Simulation summary

Formula, Symmetry, Functional, Result
Ba2ScPaO6, C2/m, r²SCAN, D_calc 6.88 g/cm3; atomization energy per atom 6.80 eV/atom
orthorhombic CsBaSnSbTe2, Cmcm, GGA-PBE, D_calc 4.40 g/cm3; decomposition energy ΔE_d (compound minus competing phases) 101 meV/atom; atomization energy per atom 3.07 eV/atom